Calculations on S (P3121) with PBE yield an elastic constant C33 of 92.62 GPa, an elastic constant C44 of 0.80 GPa and a Poisson's ratio (Hill average) of 0.251. Experimentally, S (amorphous, glassy) has a Poisson's ratio of 0.379 (273 K).